MnFe3Si2 (space group P-3m1)
functional: DFT (r2SCAN)
max. atomic moment: 3.24 Bohr magnetons
μ_0M_s: 1.60 T
magnitude of the spin polarisation P at the Fermi energy: 35 %
energy of the lowest non-ferromagnetic order relative to the ferromagnetic state: 34 meV per magnetic atom

monoclinic MoMn3B4 (space group Pm, no. 6)
functional: DFT (r2SCAN)
max. atomic moment: 2.60 Bohr magnetons
μ_0M_s: 1.17 T
magnitude of the spin polarisation P at the Fermi energy: 11 %
energy of the lowest non-ferromagnetic order relative to the ferromagnetic state: 79 meV per magnetic atom

trigonal LuMn5Bi6 (space group P-31m, no. 162)
functional: DFT (r2SCAN)
max. atomic moment: 4.27 Bohr magnetons
μ_0M_s: 0.76 T
magnitude of the spin polarisation P at the Fermi energy: 59 %
energy of the lowest non-ferromagnetic order relative to the ferromagnetic state: 104 meV per magnetic atom

MnTcBr6 (space group P-31m)
functional: r2SCAN+U
remark: the magnetic order is undecided
max. atomic moment: 4.50 Bohr magnetons
μ_0M_s: 0.09 T
energy of the lowest non-ferromagnetic order relative to the ferromagnetic state: -57 meV per magnetic atom

hexagonal FeMo2O7 (space group P63/m, no. 176)
functional: r2SCAN+U
max. atomic moment: 3.47 Bohr magnetons
μ_0M_s: 0.00 T
energy of the lowest non-ferromagnetic order relative to the ferromagnetic state: -1 meV per magnetic atom

tetragonal CrWO4 (space group I41md, no. 109)
functional: r2SCAN+U
max. atomic moment: 2.47 Bohr magnetons
μ_0M_s: 0.73 T
energy of the lowest non-ferromagnetic order relative to the ferromagnetic state: 15.3 meV per magnetic atom

monoclinic CuPdF4 (space group P21, no. 4)
functional: r2SCANh
max. atomic moment: 1.40 Bohr magnetons
μ_0M_s: 0.00 T
energy of the lowest non-ferromagnetic order relative to the ferromagnetic state: -29 meV per magnetic atom

CaMnSi2O6 (space group C2)
functional: r2SCAN+U
max. atomic moment: 4.24 Bohr magnetons
μ_0M_s: 0.00 T
energy of the lowest non-ferromagnetic order relative to the ferromagnetic state: -9 meV per magnetic atom